Simulation summary

KTaO<sub>2</sub> (#194); MACE-MPA-0 (machine-learned potential); formation energy: -2.03 eV per atom
Zr<sub>5</sub>GaGe<sub>2</sub> (#140); PBEsol; formation energy: -0.75 eV per atom
La<sub>2</sub>Mn<sub>17</sub> (#166); PET-OMat-S (machine-learned potential); formation energy: 0.03 eV per atom
Cu<sub>3</sub>NbO<sub>4</sub> (#121); PBEsol; formation energy: -1.21 eV per atom
Ca<sub>2</sub>MgNi<sub>4</sub>Al<sub>3</sub> (#115); HSE06 (remark: doubtful: it includes the strain energy of another functional's geometry); formation energy: -0.36 eV per atom
MoSnS<sub>2</sub>Se<sub>2</sub> (#12); vdW-DF3-opt2; formation energy: -0.45 eV per atom
InIrF<sub>6</sub> (#148); LDA; formation energy: -2.12 eV per atom
La<sub>2</sub>YSbP (#26); PBEsol; formation energy: -1.15 eV per atom
PbSnTe<sub>2</sub> (#38); r2SCAN+rVV10; formation energy: -0.35 eV per atom
Re5Fe3 (Cmmm); r2SCAN; formation energy: 0.29 eV per atom
Cr3Si-type Mo<sub>3</sub>Pt; PBEsol; formation energy: -0.13 eV per atom
Lu<sub>2</sub>Se<sub>3</sub> (#148); r2SCAN; formation energy: -2.08 eV per atom
VFeAu4 (Cmmm); PBEsol (remark: doubtful); formation energy: 0.04 eV per atom
TaRhCu<sub>2</sub> (#59); SevenNet-l3i5 (machine-learned potential); formation energy: -0.25 eV per atom
CsPbSiO<sub>3</sub>F (#187); r2SCAN; formation energy: -2.21 eV per atom
TiSnPt<sub>10</sub>P<sub>2</sub> (#139); LDA (remark: doubtful: it includes the strain energy of another functional's geometry); formation energy: -0.53 eV per atom
Bi<sub>3</sub>AsS<sub>3</sub> (#11); SOGGA; formation energy: -0.24 eV per atom
ordered ZnSn<sub>0.5</sub>Ge<sub>0.5</sub>O<sub>3</sub> (#146); SevenNet-l3i5 (machine-learned potential); formation energy: -1.50 eV per atom
BaNiPb<sub>3</sub> (#107); PBEsol; formation energy: -0.33 eV per atom
DyPdAl<sub>2</sub> (#63); r2SCAN (remark: doubtful: it includes the strain energy of another functional's geometry); formation energy: -0.82 eV per atom
TaW3Se6Te2 (P-6m2); rev-vdW-DF2; formation energy: -0.45 eV per atom
VIrGe (P-42m); PET-OMat-S (machine-learned potential); formation energy: -0.30 eV per atom
La4NbZrO10 (Amm2); MACE-MPA-0 (machine-learned potential); formation energy: -3.42 eV per atom
Ru2CoNiAl4 (P4mm); PET-OMat-S (machine-learned potential); formation energy: -0.64 eV per atom